Computed values

Task: estimate the HSE06 hybrid DFT result for a Si vacancy with added H near the interface of amorphous SiO2 on amorphous InGaZnO4 (1.8 Å into the amorphous SiO2 from interface 1) (remark: one site in one model; includes a wider rearrangement of the stack; a broken-symmetry spin state; not checked against measurements).
Answer: E<sub>b</sub>(H) at constant q = +2 (vs. free H atom, E<sub>b</sub> > 0 means bound) 4.21 eV